| Formula | Space group | Case | Functional | Remark | Result |
|---|---|---|---|---|---|
| Ba5In2Sn | Fmmm | Sb substituting for Sn, 1 in 4 | r²SCAN | - | lattice constant a 12.72 Å; lattice constant b 12.72 Å; lattice constant c 17.46 Å; mean distance from the doped site to its 8 nearest neighbours 3.749 Å; change in volume per atom -0.685 % |
| Cu<sub>3</sub>Co<sub>7</sub> | P3m1, no. 156 | - | r²SCAN | - | lattice constant a 2.478 Å; lattice constant c 20.51 Å |
| In5Cl3I2 | C2/m | (100) surface, 6.3 Å film | HSE06 | - | mean distance to the nearest neighbour 2.971 Å; distance between the film's outermost nuclei 4.627 Å; shortest distance between two atoms 2.781 Å |
| CuSc<sub>2</sub>Ge<sub>2</sub> | C2/m, no. 12 | (010) face, 6.0 Å film | rev-vdW-DF2 | - | density of states within about 0.2 eV of the Fermi level 0.708 states/eV per atom |
| SnF3 | C2/c | Cl substituting for F (site 1 of 3), 1 in 36 | r²SCAN | - | calculated widest gap near the Fermi level 3.331 eV; calculated gap between filled and empty levels 3.331 eV |
| ZnRbP | P6<sub>3</sub>/mmc, no. 194 | (11-20) face, 8.1 Å film | HSE06 | - | calculated band gap 1.95 eV |
| Pd<sub>2</sub>TiZrSi<sub>4</sub> | Pm, no. 6 | - | GGA-PBEsol | - | density of states within about 0.4 eV of the Fermi level 0.451 states/eV per atom |
| LaIr2In2 | I4/mmm | - | GGA-PBEsol | without LO-TO splitting | top optical phonon 183 cm-1 |